DFT results

Within r2SCAN on r2SCAN+rVV10 geometries, a surface Ru atom (bonded to H and 9 Ru, and to C of the adsorbate; level with the adsorbate-free surface's top heavy atom) beside intact adsorbed MeCHO on pristine ruthenium (0001) substrate (0.99 nm⁻² coverage) (remark: at best metastable, as a reacted form is lower) is found to have a Bader atomic charge q(Ru) in the electronic ground state of 0.03 e and a Bader atomic charge q(Ru) in the core-hole final state, hole charge counted of -0.25 e.